Task: estimate the HSE result for tin at the platinum position in a sheet of PtTe₂ (on 1 of 12 sublattice sites).
Answer: substitution energy 1.0 eV

Task: estimate the r2SCAN+rVV10 result for the (11-20) surface of IrRh2CoAl4 in R-3m (6.2 Å film) (remark: doubtful).
Answer: density of states within about 0.2 eV of the Fermi level 0.369 states/eV per atom and spin polarisation near the Fermi level -9.89 %

Q: What does GGA-PBEsol give for CoAl6Ge2 in P-62m?
A: The formation energy is -0.2 eV/atom.

Task: estimate the optPBE-vdW result for rhodium at the magnesium position in zinc-blende MgSe (on 1 of 27 sublattice sites).
Answer: net spin moment of the cell 3 μB and largest spin moment on one atom 1.647 μB

Task: estimate the HSE result for a (001) film of ErTiGe (about 8 Å thick, with La for the outermost Er).
Answer: magnetic moment 0.3 μB/atom

Task: estimate the DFT-LDA result for copper at the manganese position in orthorhombic MnB in Cmcm, #63 (on 1 of 12 sublattice sites).
Answer: density of states within about 0.4 eV of the Fermi level 0.758 states/eV per atom, spin polarisation near the Fermi level 21.78 %, net spin moment of the cell 16.49 μB and largest spin moment on one atom 1.777 μB

Q: What does r²SCAN give for a tetragonal BaPd₄Ge₄(100) slab in I4/m, #87 (8.6-Å-thick slab)?
A: The mean distance to the nearest neighbour is 2.545 Å, the distance between the film's outermost nuclei is 7.123 Å and the shortest distance between two atoms is 2.409 Å.

Task: estimate the r²SCAN result for a neutral gallium antisite on the sulfur site in a sheet of Ga₂TeS (48-atom host supercell, chemical potentials taken from the elemental phases) (remark: doubtful).
Answer: formation energy 2.7 eV